Computed values

the gas-phase ligand exchange MoO2(acac)2 + SiH3N(CH3)2 → MoO2(N(CH3)2)(acac) + SiH3OC(CH3)(CHC(CH3)(O)) (acac: acetylacetonate) was studied in ωB97X-D3(BJ), where its r(Mo–N) for the bond formed in the first product equals 1.92 angstrom, its Mayer bond order of the first product's new molybdenum–nitrogen bond equals 1.09 and its Hirshfeld atomic charge of molybdenum in product 1 equals 0.91 e.

An O atom (bonded to 1 In and 2 Ga at 1.82 to 2.12 Å) in a-InGaO (In:Ga = 1:2) (melt-quench model no. 8, without defects) was studied in LAK on r²SCAN geometries (remark: such values missed their lab check; a learned potential made the glass), where its NQCC C_Q for ¹⁷O equals 4.51 MHz.

Within rev-vdW-DF2, AlH3(N(CH3)3) adsorbed on Al-terminated γ-TiAl(110) precovered with 3.7 CH3CH(CH3)O per nm² (1.37 nm² cell) (remark: this method missed its lab check on clean surfaces; the layer rearranges into a higher form than its reference, and a lower one may exist; it may split as it lands; the search may have missed a lower arrangement of the layer) is found to have an E$_{ad}$ (negative = bound) of -0.64 eV and a change in adsorption energy relative to the clean surface (positive = weaker binding) of 1.26 eV.

Within GGA-PBEsol, an ordered substitutional alloy with Mn occupying 1/8 of the Ti sites in titanium nitride [No. 225] (neutral Ti7MnN8 cell of symmetry Fm-3m, in tension along [100], other stresses relaxed) is found to have a true stress σ at a tensile strain of 15% of 30.0 GPa, a true stress σ at a tensile strain of 16.2% of 30.2 GPa, a true stress σ at a tensile strain of 17.5% of 30.0 GPa and a true stress σ at a tensile strain of 20% of 29.3 GPa.